{"formula": "NH3 adsorbed on Ir(111) precovered with 1.9 hfac per nm²", "case": "1.61 nm² cell, hfac: hexafluoroacetylacetonate", "xc": "optB88-vdW//rev-vdW-DF2", "remark": "the same calculation in rev-vdW-DF2 missed its lab check on clean surfaces", "adsorption energy (negative if bound) [eV]": -1.52}
{"formula": "SiH3N(CH3)2 on silicon-terminated CoSi2(111) with a pre-existing acetylacetonate (acac) coverage of 3.4 per nm²", "case": "1.49 nm² cell, acac: acetylacetonate", "xc": "rev-vdW-DF2", "remark": "this method missed its lab check on clean surfaces; the surface itself rearranges; the layer rearranges into a lower form than its reference; an adsorbed state may be short-lived; it may split as it lands; the layer has a lower arrangement that the search missed", "adsorption energy (negative if bound) [eV]": -0.33}
{"formula": "adsorbed Si2Cl6 on Me-amd-precovered (2.6 nm⁻²) Co/Si-terminated CoSi(100)", "case": "1.56 nm² cell, Me-amd: N,N'-dimethylacetamidinate", "xc": "rev-vdW-DF2", "remark": "this method missed its lab check on clean surfaces", "adsorption energy (negative if bound) [eV]": -1.34}
{"formula": "Si-precovered Mo(110) (10.7 Si per nm²) with adsorbed MoO2F2", "case": "slab cell with a surface area of 1.12 nm²", "xc": "r²SCAN+rVV10//rev-vdW-DF2", "remark": "the same calculation in rev-vdW-DF2 missed its lab check on clean surfaces; the surface itself rearranges; an adsorbed state may be short-lived", "adsorption energy (negative if bound) [eV]": -2.94}
{"formula": "OH adsorbed on bare tetragonal SrTiO3(001) with TiO2 termination", "case": "molecularly adsorbed at 0.83 per nm²", "xc": "RPBE-D3//r²SCAN+rVV10", "remark": "not checked against measurements; a self-trapped state could be lower; the gap nearly closes, so it's sensitive to the cell and method; the real surface's reconstruction is left out", "adsorption energy (negative if bound) [eV]": -2.18}
{"formula": "Si2Cl6 on the Ni-terminated (100) surface of δ-Ni2Si (axes b < a < c) bearing 1.9 PF3 species per nm²", "case": "slab cell with a surface area of 1.05 nm²", "xc": "rev-vdW-DF2", "remark": "this method missed its lab check on clean surfaces", "adsorption energy (negative if bound) [eV]": -1.16, "change in adsorption energy from the clean surface (positive if weaker) [eV]": -0.05}
{"formula": "CH3CH2OH adsorbed on Ru(0001) precovered with 5.9 Cl per nm²", "case": "1.02 nm² cell", "xc": "optB88-vdW//rev-vdW-DF2", "remark": "the same calculation in rev-vdW-DF2 missed its lab check on clean surfaces", "adsorption energy (negative if bound) [eV]": -1.12, "change in adsorption energy from the clean surface (positive if weaker) [eV]": -0.24}
{"formula": "acetic acid adsorbed on Ge(111), with one Cl on each top Ge atom", "case": "molecularly adsorbed at 0.80 per nm²", "xc": "RPBE-D3//r²SCAN+rVV10", "remark": "not checked against measurements", "adsorption energy (negative if bound) [eV]": -0.21}